[r2SCAN+rVV10] RbBe2F5 (space group R3, No. 146): calculated VBM–CBM gap = 7.57 eV
[HSE06] magnesium hexafluorostannate (space group R-3, No. 148): calculated VBM–CBM gap = 7.83 eV
[r2SCAN+rVV10] NiAs-type CuSn: calculated VBM–CBM gap = 0.00 eV
[HSE06] LiAgPbO3 (space group C2/m, No. 12): calculated VBM–CBM gap = 1.20 eV
[HSE06] CaBe2O3 (space group Cmc21): calculated VBM–CBM gap = 6.50 eV
[r2SCAN+rVV10] RbBaBi (space group P-62m, No. 189): calculated VBM–CBM gap = 0.46 eV
[r2SCAN] KRuF4 (space group Cmcm, No. 63): calculated VBM–CBM gap = 0.56 eV
[r2SCAN] YCo5 (space group P6/mmm): calculated VBM–CBM gap = 0.00 eV